A Zn–Ag defect pair (Zn(i)–Ag(Zn)) in ZnO was studied in r2SCAN, where its binding energy Eb (positive = bound) for Ag(Zn)′ + Zn(i)•• ⇌ (Ag(Zn)-Zn(i))• equals 2.02 eV. A missing As atom (v(As)) in BeSnAsP (No. 24) (defect formation energy minimized over growth conditions) was studied in r²SCAN with HSE06 band edges, where its formation energy at the VBM for charge state +1 equals 0.95 eV, its formation energy at the VBM for charge state 0 equals 1.42 eV and its formation energy at the VBM for charge state -1 equals 2.29 eV. Within r2SCAN, the (111) surface of B2 TiCo (Pm-3m) (ending in half a plane of Ti over Co) is found to have a surface energy per unit area of 2.77 J m-2. Within r2SCAN, a neutral N vacancy in cubic Hf3N4 (I-43d) (N-rich) is found to have a ΔEf of 3.21 eV.